LiSrP (P63/mmc); r2SCANh; average volume per atom 22.1 Å³/atom
Cs4Ag2O (#139); PBE; average volume per atom 48.8 Å³/atom